1. Ni segregant at the O-terminated Ir(111)/SiO2(0001) coincidence interface (SiO2 as α-quartz), substituting at the most open Ir lattice site, areal density one solute per 0.83 nm², 13:4 cell matching, rotation angle 13.9°, SiO2 in-plane strains of -0.4% and -0.4%: r²SCAN (remark: not checked against measurements; an idealized interface, with no sites tried inside the SiO2; the partner has distorted; may depend strongly on the coverage) E_seg vs. substitutional solute in bulk Ir (E_seg < 0: segregation favored) -0.62 eV
2. β-Si3N4(0001) terminated with 6.0 OH nm⁻² and 6.0 NH nm⁻², ordered monolayer of the aminosilane C11H19NSi (O-H* + R-SiMe2(NMe2) → O-SiMe2R* + HNMe2, R = benzyl), molecular coverage 2 nm⁻², 1 per periodic cell: r²SCAN+rVV10 on rev-vdW-DF2 geometries (remark: this kind of calculation missed its lab check; such changes were mostly too negative) ΔWF upon coating (vacuum-level offset, band bending not included) -0.94 eV
3. gaseous AlMe(OH2), name: aqua(methyl)aluminium: binary-encounter-Bethe (BEB) theory on G0W0 levels//ωB97X-D3(BJ) (remark: not checked against measurements) Maxwellian electron-impact ionization rate coefficient at T_e = 2 eV 1.6e-15 m³/s, Maxwellian electron-impact ionization rate coefficient at T_e = 3 eV 7.1e-15 m³/s, Maxwellian electron-impact ionization rate coefficient at T_e = 5 eV 2.8e-14 m³/s, Maxwellian electron-impact ionization rate coefficient at T_e = 10 eV 1e-13 m³/s
4. single Si atom adsorbed on Os(0001): r²SCAN+rVV10 (remark: this method missed its lab check on barriers) lowest hopping diffusion barrier 0.437 eV
5. conversion of one adsorbed N2H4 to 2 adsorbed NH2 species on the molybdenum (110) surface precovered by C6H6 at an areal density of 1.7 per nm², 1.75 nm² of surface per periodic cell: rev-vdW-DF2 (remark: not checked against measurements) reaction energy with each species adsorbed separately -2.83 eV
6. wurtzite AlN in P63mc, defect pair of Mg substituting for Al and Si substituting for Al (Mg_Al–Si_Al), charge +1, spin 1/2, about C1 symmetry, nucleus: Al with 4 N at 1.86 to 1.91 Å, 1.9 Å from the atom with the most spin: PBEsol on HSE06 geometries (remark: the isotropic part lacks core polarization) ²⁷Al isotropic hyperfine coupling constant -15.9 MHz, ²⁷Al anisotropic hyperfine constant b (A∥ = a + 2b) 0.72 MHz
7. aqueous cleavage of the Si-O bond of Si(OPO(OH)2)(OSiH3)2-OSiH3 (a cluster model of SiO2) by H3PO4, with 3 extra explicit water molecules and 1 M etchant, via an associative route: ωB97M-V/SMD//B3LYP-D4 (remark: this method missed its lab check) gas-phase electronic contribution to the activation free energy at 25 °C 48.7 kJ/mol, continuum solvation contribution to the Gibbs energy of activation at 25 °C -13.3 kJ/mol, ΔZPVE term in ΔG‡ (25 °C) 3.7 kJ/mol, thermal enthalpy component of the free energy barrier at 25 °C -4.2 kJ/mol, −TΔS contribution to ΔG‡ at 25 °C 10.0 kJ/mol
8. initially bare Si0.5Ge0.5(100), with buckled dimers (p(2×2)), after adsorbing 4.9 HF per nm², 1.23 nm² cell: r²SCAN+rVV10 (remark: a rebuilt layer, which a real surface needn't reach; one random arrangement of the alloy) post-modification mean Bader charge of surface Ge bound to 1 added H 0.26 e